DFT results

r2SCAN meta-GGA predicts that Na<sub>16</sub>Pt<sub>7</sub>SnH<sub>16</sub>F<sub>64</sub> (space group C2/m) has a magnetic moment per atom of 0.00 μB/atom. r2SCAN meta-GGA gives CoTiO<sub>3</sub> (space group R3c) a modulus of elasticity in shear of 67 GPa and a tensile modulus of 181 GPa. r2SCAN meta-GGA predicts that wolframite-type InVO4 (space group P2/c) has an E<sub>form</sub> of -2.22 eV per atom. r2SCAN meta-GGA gives the (112) facet of TmAgMo<sub>2</sub>O<sub>8</sub> (space group P4/nnc) a specific surface energy of 0.52 J m-2. HSE06 hybrid DFT gives RaO (space group Fm-3m) (no spin) an E<sub>form</sub> of -2.30 eV per atom. RPBE predicts that the (02-21) facet of NiAuIn<sub>2</sub> (space group P-3m1) (no spin) has an electron work function of 3.98 eV. r2SCAN meta-GGA predicts that Fe<sub>3</sub>Co<sub>4</sub>Ga (space group Im-3m) has a cell volume per atom of 11.5 A^3/atom. r2SCAN meta-GGA gives the (10-10) facet of Ti<sub>2</sub>IrAl<sub>3</sub> (space group P6<sub>3</sub>/mmc) an electron work function of 3.91 eV. r2SCAN meta-GGA predicts that the (31-2) facet of Hf<sub>3</sub>Zr<sub>2</sub>N<sub>4</sub> (space group C2/m) (remark: on (31−2), next to Hf) has a DFT-r2SCAN reaction barrier for H<sub>2</sub> dissociation from the adsorbed molecular precursor of 0.41 eV, a DFT-r2SCAN reaction barrier for H<sub>2</sub> dissociation starting from the free molecule and clean surface of 0.16 eV and a r2SCAN saddle-point energy for H<sub>2</sub> dissociation of 0.16 eV. r2SCAN meta-GGA predicts that YPtGe (space group Pnma) has a cell volume per atom of 19.4 A^3/atom. HSE06 hybrid DFT gives AlS (space group R3m) a calculated energy band gap of 2.20 eV. the study of a defect (r2SCAN, against HSE06's band edges) gives a zirconium-on-molybdenum substitution (Zr<sub>Mo</sub>) in Cu<sub>4</sub>Mo<sub>5</sub>O<sub>17</sub> (space group P-1) an energy of formation of the defect with the Fermi energy at the gap centre, in the growth limit that favours it of 2.01 eV. the study of doping limits (r2SCAN, against HSE06's band edges) gives spinel ZnGa<sub>2</sub>O<sub>4</sub> (space group Fd-3m) a depth of the n-type pinning level below the bottom of the conduction band of -0.41 eV and a Fermi-level limit for hole doping, measured upward from the top of the valence band of 2.04 eV. DFT (PBEsol) gives the (112) facet of Ba<sub>2</sub>PtSb<sub>2</sub> (space group C2/m) a specific surface energy of 0.52 J m-2. RPBE predicts that the (110) facet of chalcopyrite CuInSe<sub>2</sub> (space group I-42d) has a ΔE<sub>ads</sub> of undissociated H<sub>2</sub>O at the RPBE level of -0.45 eV. HSE06 hybrid DFT gives Y<sub>2</sub>Sc<sub>2</sub>Ga<sub>2</sub>O (space group I4/mmm) a calculated energy band gap of 0.00 eV.